DFT results

rutile (titanium dioxide), Ga substituting for Ti, charge 0, spin 1/2, about C1 symmetry, nucleus: Ti with 6 O at 1.91 to 2.02 Å, 4.57 Å from the atom with the most spin / HSE06 hybrid DFT / isotropic ⁴⁷Ti hyperfine coupling a -0.28 MHz / axial ⁴⁷Ti hyperfine coupling b (A∥ = a + 2b) -0.14 MHz / quadrupole coupling eQVzz/h of ⁴⁷Ti -17.9 MHz / field-gradient asymmetry η 0.27 / net spin on the atom (in its Voronoi cell) 0.000 electrons